First-principles data

Crystal  Symmetry  System  Functional  Density of states within about 0.4 eV of the Fermi energy [states/eV per atom]
Ca2MgPd3Sb4  P-4m2  Cd substituting for Ca, 1 in 8  SG4  0.376